{"compound": "a-In-Ga-O (cation ratio In:Ga = 2:1)", "system": "O atom (neighbours Ga at 1.82 Å (which has 5 O), In at 2.09 Å (5 O), In at 2.31 Å (6 O); 2.55 Å from the defect) at interstitial H (charge -1; as H on metal; nearest metals Ga at 1.7 Å, In at 1.9 Å, Ga at 3.0 Å, In at 3.2 Å and In at 3.4 Å)", "method": "r2SCAN meta-GGA", "remark": "not checked against measurements; a learned potential made the glass; the structure isn't a minimum in HSE06; usually not the lowest form at this charge; without the cell's charged background, about 0.2 eV higher per unit of positive charge; with the core hole its sign may differ", "initial-state O 1s core-level binding energy shift relative to the O average in the defect-free film [eV]": -0.78, "initial-state ΔBE(O 1s) vs. the same atom without the defect [eV]": -0.44}